At the r2SCAN+SOC level, a neutral Ca interstitial (Ca$_{i}$) in Ca$_2$Pt$_3$InAl$_4$ (P$\bar{4}$m2, No. 115) (relative to the pure elements, supercell of 30 atoms) (remark: doubtful: it includes the strain energy of another functional's geometry) shows a formation energy E$_f$ of 2.4 eV.
According to HSE06, La$_2$Ni$_3$AlGe$_4$ (C222, No. 21) has a N(E) within ~0.4 eV of E$_F$ of 0.315 states/eV per atom.